Calculated properties

With r2SCAN, we obtain for the (031) facet of Hf<sub>2</sub>IrAl<sub>3</sub> (Ama2) a surface energy σ of 2.06 J m⁻².
With r2SCAN, we obtain for the (310) facet of c-trihafnium tetranitride a surface energy σ of 2.29 J m⁻².
Calculations on the (121) facet of MgCdI<sub>4</sub> (I-4) with r²SCAN+rVV10 (remark: perhaps lowered by a distortion) yield a surface energy σ of 0.30 J m⁻².
With r2SCAN, we obtain for the (131) facet of LaSiSb (Cmcm) a surface energy σ of 0.80 J m⁻².
Calculations on the (001) facet of Ta<sub>2</sub>Nb<sub>6</sub>O (I4/mmm) with r2SCAN yield a surface energy σ of 2.56 J m⁻².
With r2SCAN, we obtain for the (112) facet of Ta<sub>2</sub>Nb<sub>4</sub>PtAl (Pmmm) a surface energy σ of 2.40 J m⁻².
With r2SCAN, we obtain for the (100) surface of Sc3ZnC (Pm-3m) a surface energy σ of 1.26 J m⁻².
Calculations on the (01-12) facet of SbAsSe<sub>3</sub> (P3m1) with r²SCAN+rVV10 yield a surface energy σ of 0.29 J m⁻².
With PBEsol, we obtain for the (10-14) facet of SrCu<sub>2</sub>Ga (R-3m) a surface energy σ of 0.95 J m⁻².
Calculations on the (100) facet of LuS<sub>2</sub> (P2<sub>1</sub>/c) (another cut) with r²SCAN+rVV10 yield a surface energy σ of 0.81 J m⁻².
With r2SCAN, we obtain for the (100) facet of Ba<sub>2</sub>MoO<sub>5</sub> (P4mm) a surface energy σ of 0.55 J m⁻².
Calculations on the (110) facet of Li<sub>5</sub>SbO<sub>5</sub> (C2/m) with r2SCAN yield a surface energy σ of 0.95 J m⁻².
Calculations on the (102) facet of K<sub>2</sub>Mg<sub>4</sub>Bi<sub>2</sub>TeSe (P2<sub>1</sub>) with r²SCAN+rVV10 yield a surface energy σ of 0.39 J m⁻².
With r2SCAN, we obtain for the (100) facet of BaSbTe<sub>3</sub> (P2<sub>1</sub>/c) a surface energy σ of 0.09 J m⁻².
With r2SCAN, we obtain for the (001) facet of Cr<sub>3</sub>Al<sub>2</sub>Ge<sub>4</sub> (C2) a surface energy σ of 1.00 J m⁻².
Calculations on the (111) facet of Lu<sub>4</sub>Ti<sub>3</sub>O<sub>12</sub> (P1) with r2SCAN yield a surface energy σ of 0.97 J m⁻².
Calculations on the (10-13) facet of molybdenum(IV) selenide (P-6m2) with r²SCAN+rVV10 (remark: may be polar) yield a surface energy σ of 1.18 J m⁻².
Calculations on the (10-13) facet of Sr<sub>5</sub>Ta<sub>4</sub>O<sub>15</sub> (P-3m1) with r²SCAN+rVV10 yield a surface energy σ of 1.34 J m⁻².
Calculations on the (11-20) rhombohedral Ga1 Ge1 N4 P1 surface (R3) with r2SCAN yield a surface energy σ of 1.78 J m⁻².
Calculations on the (101) facet of KTh<sub>2</sub>Si<sub>6</sub>N<sub>11</sub> (P4bm) with r2SCAN yield a surface energy σ of 1.79 J m⁻².
Calculations on the (10-17) facet of YSc<sub>2</sub>Zr<sub>2</sub>N<sub>5</sub> (R3m) with r2SCAN yield a surface energy σ of 1.76 J m⁻².
Calculations on the (112) facet of Sn<sub>5</sub>PoTe<sub>4</sub> (I4mm) with r²SCAN+rVV10 yield a surface energy σ of 0.36 J m⁻².
With r2SCAN, we obtain for the (100) facet of cubic perovskite barium ruthenium trioxide (Pm-3m) a surface energy σ of 1.12 J m⁻².
With r2SCAN, we obtain for the (110) facet of AgScO<sub>2</sub> (Pna2<sub>1</sub>) a surface energy σ of 0.81 J m⁻².